Calculated properties

FeO in C2/c was studied in Boltzmann equation in the hybrid HSE06, where its share of the lattice thermal conductivity that is tunnelling between modes in HSE06 at 300 K equals 4.00 % and its mean width of the phonons, as a share of their frequency, in HSE06 at 300 K equals 4.1 %.

Ba2Cu3O5 in Cmmm was studied in Boltzmann equation in the hybrid HSE06, where its share of the lattice thermal conductivity that is tunnelling between modes in HSE06 at 300 K equals 8.00 % and its mean width of the phonons, as a share of their frequency, in HSE06 at 300 K equals 2.7 %.

monoclinic La2Se3O9 in Cc, monoclinic was studied in Boltzmann equation in the hybrid HSE06, where its share of the lattice thermal conductivity that is tunnelling between modes in HSE06 at 300 K equals 35 %, its ratio of the best direction's lattice thermal conductivity to the worst's at 300 K by the Boltzmann equation in HSE06 equals 1.46, its lattice thermal conductivity in its worst direction at 300 K by the Boltzmann equation in HSE06 equals 0.86 W/(m K), its mean width of the phonons, as a share of their frequency, in HSE06 at 300 K equals 4.3 % and its mean lattice thermal conductivity at 300 K by the Boltzmann equation in HSE06 equals 1.09 W/(m K).

monoclinic Bi2Y5O6F9 in Cm, monoclinic was studied in Boltzmann equation in the hybrid HSE06, where its share of the lattice thermal conductivity that is tunnelling between modes in HSE06 at 300 K equals 49 %, its mean width of the phonons, as a share of their frequency, in HSE06 at 300 K equals 5.1 % and its mean lattice thermal conductivity at 300 K by the Boltzmann equation in HSE06 equals 1.53 W/(m K).